Computed values

[rev-vdW-DF2] OH-terminated α-cristobalite SiO₂(101) with 4.9 single Si-OH groups per nm², band of the bend of OH bonded to Zn (one mode per cell) at the reacting site before the step Zn-O-H* + Hf(NMe2)4 → Zn-O-Hf(NMe2)3* + HNMe2 (earlier: ZnMe2 binds at O-H and loses Me as CH4, then H2O replaces the grafted group's Me with OH, releasing CH4), 1.6 nm² surface cell (remark: not checked against measurements): infrared intensity (per cell, field normal to the surface) = 21 km/mol